Computed values

crystal	case	method	result
gaseous SiBr(OMe)2	name: bromodimethoxosilicon	ωB97M-V//ωB97X-D3(BJ)	Si(3p) character of the attached electron's orbital at the anion's equilibrium geometry 31 %; Si(3s) character of the attached electron's orbital at the anion's equilibrium geometry 29 %; Br(4p) character of the attached electron's orbital at the anion's equilibrium geometry 22 %; O(2p) character of the attached electron's orbital at the anion's equilibrium geometry 11 %; RMS radius of the excess-electron orbital in the relaxed anion 2.0 Å
gaseous SiMe2(OMe)	name: methoxodimethylsilicon	ωB97M-V//ωB97X-D3(BJ)	Si(3p) character of the attached electron's orbital at the anion's equilibrium geometry 52 %; Si(3s) character of the attached electron's orbital at the anion's equilibrium geometry 21 %; H(1s) character of the attached electron's orbital at the anion's equilibrium geometry 7 %; O(2p) character of the attached electron's orbital at the anion's equilibrium geometry 7 %; C(2p) character of the attached electron's orbital at the anion's equilibrium geometry 6 %; excess-electron orbital weight outside the occupied free-atom shells (relaxed anion) 5 %
gaseous Si(CF3)2	name: bis(trifluoromethyl)silicon	ωB97M-V//ωB97X-D3(BJ)	Si(3p) character of the attached electron's orbital at the anion's equilibrium geometry 88 %; F(2p) character of the attached electron's orbital at the anion's equilibrium geometry 5 %; C(2p) character of the attached electron's orbital at the anion's equilibrium geometry 5 %; RMS radius of the excess-electron orbital in the relaxed anion 1.8 Å
gaseous Si(vinyl)2	name: divinylsilicon	ωB97M-V//ωB97X-D3(BJ)	Si(3p) character of the attached electron's orbital at the anion's equilibrium geometry 61 %; C(2p) character of the attached electron's orbital at the anion's equilibrium geometry 38 %; RMS radius of the excess-electron orbital in the relaxed anion 2.4 Å
gaseous SiH	name: silylidyne radical	ωB97M-V//ωB97X-D3(BJ)	Si(3p) character of the attached electron's orbital at the anion's equilibrium geometry 100 %; RMS radius of the excess-electron orbital in the relaxed anion 2.0 Å
gaseous Si(nPr)(OMe)	name: methoxo(propyl)silicon	ωB97M-V//ωB97X-D3(BJ)	Si(3p) character of the attached electron's orbital at the anion's equilibrium geometry 84 %; O(2p) character of the attached electron's orbital at the anion's equilibrium geometry 6 %; excess-electron orbital weight outside the occupied free-atom shells (relaxed anion) 5 %; RMS radius of the excess-electron orbital in the relaxed anion 2.3 Å